crystal  system  method  remark  result
α-cristobalite SiO2(101) with a single-silanol density of 4.9 nm⁻²  reaction O-SiH3* + NH2 → O-SiH2* + NH3 (hydrogen abstraction by a radical; following O-H* + SiH3(NiPr2) → O-SiH3* + HNiPr2; the grafted Si is bonded to one O of the surface), 1.63 nm² cell  transition-state theory on rev-vdW-DF2//r2SCAN+rVV10  not checked against measurements; depends by tenths of an eV on whether the radical is hydrogen-bonded; depends on whether the radical takes a hydrogen bond  log10 of the reaction rate per free site (s⁻¹) from the gas phase at 1 Torr and 300 °C 4.9; log10 of the reaction rate per free site (s⁻¹) from the gas phase at 1 Torr and 400 °C 4.5; lg(k/s⁻¹) for passage over the barrier from the adsorbed state at 100 °C 10.7; lg(k/s⁻¹) for passage over the barrier from the adsorbed state at 200 °C 10.8; lg(k/s⁻¹) for passage over the barrier from the adsorbed state at 300 °C 10.8; lg(k/s⁻¹) for passage over the barrier from the adsorbed state at 400 °C 10.9
stepped Si(001)-2x1:Cl surface, SB steps, rebonded edge structure  reaction GeH4(g) + Cl* → H* + GeH3Cl(g) (exchange with a surface group; the two bonds swap partners) at a surface Si atom that is rebonded to a step, 4.73 nm² cell  transition-state theory on ωB97M-V//r2SCAN+rVV10  not checked against measurements  log10 of the reaction rate per free site in s⁻¹ from the gas at 1 Torr and 400 °C -8.0; log10 of the reaction rate per free site in s⁻¹ from the gas at 1 Torr and 600 °C -5.5; log10 of the reaction rate per free site in s⁻¹ from the gas at 1 Torr and 800 °C -3.8; log10 of the reaction rate per free site in s⁻¹ from the gas at 1 Torr and 1000 °C -2.7; common logarithm of the rate constant in s⁻¹ for the adsorbed reactant to cross the barrier at 400 °C -0.8; common logarithm of the rate constant in s⁻¹ for the adsorbed reactant to cross the barrier at 600 °C 2.1